Computed values

r²SCAN predicts that rhombohedral Pt2Hf7N6 (R-3m) has a density of 14.76 g/cm³, an energy above competing phases of 126 meV/atom, a cohesive energy of 7.29 eV/atom and a states at Fermi level of 0.37 per eV per atom.

r²SCAN predicts that YbB4 (P4/mbm) (remark: the magnetic order is undecided) has a net moment of 0.00 μB per atom.

r2SCAN+rVV10 predicts that rhombohedral AlGeSe (R-3m) has a shear modulus of 23 GPa and a Young's modulus of 57 GPa.

derived from HSE06, and from the study of self-trapping (r2SCAN, with the carrier's self-interaction removed), with any spin-orbit correction gives monoclinic Na2MgGeO4 (Pc) a calculated band gap, with any spin-orbit shift, less the depth of the self-trapped hole's level of 3.17 eV.

r²SCAN gives MgBe3O4 (I-42m) a bulk modulus of 193 GPa.

r²SCAN gives monoclinic Zn7Ge(SH)12Cl4 (C2) an electronic permittivity by r2SCAN of 3.61.

r2SCAN+rVV10 gives monoclinic TlV3O8 (P21/m) a bulk modulus of 42 GPa.

r2SCAN+rVV10 predicts that trigonal ZnAlGe2Te5 (P3m1) has an energy of formation of -0.21 eV per atom.

r²SCAN gives Ca2AuN (Cmcm) a density of 6.16 g/cm³, an energy above competing phases of -39 meV/atom, a cohesive energy of 4.02 eV/atom and a states at Fermi level of 0.07 per eV per atom.

r2SCAN+U predicts that Ni6TeO8 (Fm-3m) has a shear modulus of 80 GPa and a Young's modulus of 205 GPa.

r²SCAN predicts that orthorhombic Gd2WO6 (P212121) has a shear modulus of 61 GPa and a Young's modulus of 161 GPa.

r²SCAN gives the (12-30) facet of trigonal Zn13VO14 (P3) an adsorption energy of whole NH3 in r2SCAN of -1.36 eV.